crystal, symmetry, case, theory, remark, result
NiSi2, "Fm-3m, No. 225", Al-on-Si substitution, DFT (r2SCAN), not checked against measurements; the real crystal may never be dilute in its defects, "formation energy above that of the most favorable Al site, at the Ni-rich extreme where the formation energy of a native defect falls to zero 0.00 eV; formation energy above that of the most favorable Al site, at the Si-rich extreme where the formation energy of a native defect falls to zero 0.00 eV; relative formation energy of Al (most stable site = 0) at chemical potentials midway between the two limits 0.00 eV"
Ni2Si, "Pnma, No. 62", "Al-on-Ni substitution, Ni 4c site with nearest-neighbor Si at 2.32 Å", DFT-PBEsol, not checked against measurements, "formation energy above that of the most favorable Al site, at the Ni-rich extreme where the formation energy of a native defect falls to zero 2.45 eV; formation energy above that of the most favorable Al site, at the Si-rich extreme where the formation energy of a native defect falls to zero 0.00 eV; relative formation energy of Al (most stable site = 0) at chemical potentials midway between the two limits 0.82 eV"
Mo3Si, Pm-3n, Al on Si's site, RPBE, not checked against measurements, "formation energy above that of the most favorable Al site, at the Mo-rich extreme where the formation energy of a native defect falls to zero 0.00 eV; formation energy above that of the most favorable Al site, at the Si-rich extreme where the formation energy of a native defect falls to zero 0.59 eV; relative formation energy of Al (most stable site = 0) at chemical potentials midway between the two limits 0.00 eV"